initially clean HfN(100) after adsorption of 29.4 F atoms per nm², removal of one surface atom as NF3(g), lateral cell area of 0.81 nm² by rev-vdW-DF2//r²SCAN+rVV10 (remark: not checked against measurements; a rebuilt layer, which a real surface needn't reach; an upper bound; its electronic state is in doubt; the slab may be too thin) → E_rem, lowest value among the sites found, any ligands sourced from the surface 12.57 eV
I adsorbed on clean W(110), coverage 4.7 nm⁻², removal of one surface atom as W(g), lateral cell area of 0.85 nm² by r²SCAN+rVV10 (remark: not checked against measurements; an upper bound) → E_rem, lowest value among the sites found, any ligands sourced from the surface 9.86 eV